First-principles data

Q: What does transition-state theory on r2SCAN+rVV10 give for the ligand transfer F* + SiHCl(CH3)2 → Cl* + SiHF(CH3)2, which hands Cl to a top In atom (originally bonded to 6 F) on InF₃(011̄2) slab (1.17 nm² cell) (remark: this method missed its lab check on barriers)?
A: The log10 of the rate per empty site in s⁻¹ for gas-phase reactant at 1 Torr crossing the barrier at 150 °C is 3.7, the log10 of the rate per empty site in s⁻¹ for gas-phase reactant at 1 Torr crossing the barrier at 250 °C is 3.3, the log10 of the rate per empty site in s⁻¹ for gas-phase reactant at 1 Torr crossing the barrier at 350 °C is 3.0, the common logarithm of the elementary-step rate constant in s⁻¹ at 150 °C, referenced to the adsorbed state is 10.3, the common logarithm of the elementary-step rate constant in s⁻¹ at 250 °C, referenced to the adsorbed state is 10.9 and the common logarithm of the elementary-step rate constant in s⁻¹ at 350 °C, referenced to the adsorbed state is 11.3.